With r2SCAN, we obtain for Ni2RhZn4 (I4/mmm) an electronic DOS at the Fermi energy of 0.37 per eV per atom.
With r2SCAN, we obtain for Al₂Mo₃Si₄ (No. 5) an interband ε2 at 3 eV of 18 and an interband ε2 at 5 eV of 20.
With r2SCAN, we obtain for Hf8Co3Cu (C222) an electric field gradient (EFG) Vzz at copper nuclei of -0.69 ×10²¹ V/m², an EFG asymmetry parameter η at the Cu site of 0.76, an unsigned quadrupole coupling constant (QCC) of Cu of 3.69 MHz and a highest Cu NQR frequency of 2.01 MHz.
With r2SCAN, we obtain for Fe₂Sr₂OSe₂F₂ (No. 139) an electron effective mass in the ab plane of 14 m0.
With r2SCAN, we obtain for Sr3Al2Ge2 (Immm) an unscreened intraband plasma energy of 2.32 eV, a minimum unscreened plasma energy over polarizations of 0.72 eV, a lowest plasmon excitation energy of 0.69 eV, an interband threshold energy Eib of 0.74 eV, a width of the transparent window on the high-energy side of the plasmon of 0.05 eV and a solar absorptance at zero transmittance of 59 %.
With r2SCAN+rVV10, we obtain for USc₃Na₃Te₈ (No. 166) an electron effective mass in the ab plane of 4.1 m0 and an electron m* (∥ c) of 2.5 m0.
Calculations on TiGaSr₂O₆ (No. 225) with r2SCAN yield a Ti atomic magnetic moment μ(Ti) of -0.04 Bohr magnetons and an O atomic magnetic moment μ(O) of 0.17 Bohr magnetons.
Calculations on VCdCsCl₆ (No. 5) with r2SCAN+U+rVV10 yield a splitting between the top valence band and the next same-spin band of 0.00 eV.
Calculations on C₁₃H₉NO₄ (No. 2) with r2SCAN+rVV10 yield a second-order elastic constant C44 of 3.7 GPa, a second-order elastic constant C55 of 9.7 GPa, a second-order elastic constant C66 of 10.5 GPa, a second-order elastic constant C14 of 0.9 GPa, a second-order elastic constant C15 of 3.0 GPa and a second-order elastic constant C16 of 8.8 GPa.
Calculations on GaCuPt (No. 156) with r2SCAN yield an absorption cross section per particle volume (C_abs/V) for a small sphere immersed in water, 400 to 700 nm of 21 μm²/μm³ and an absorption cross section per particle volume (C_abs/V) for a small sphere immersed in water, 700 to 1350 nm of 4.9 μm²/μm³.
With r2SCAN+rVV10 shifted to the HSE06 gap, we obtain for C₁₈H₄₈GeSi₄ (No. 146) a photon energy hν at the 1 per micron onset of direct absorption of 5.98 eV, a calculated absorption edge offset above Eg of 0.16 eV, a photon energy hν at the 10 per micron onset of direct absorption of 6.10 eV, a coefficient of direct absorption for 589 nm light of 0.00 per μm and a theoretical maximum power conversion efficiency of a 0.5 μm thick solar cell from direct absorption of 0.0 %.
With r2SCAN+rVV10, we obtain for RhLa₂S (No. 63) a La–S nearest-neighbor distance of 2.90 angstrom and a La–Rh nearest-neighbor distance of 2.93 angstrom.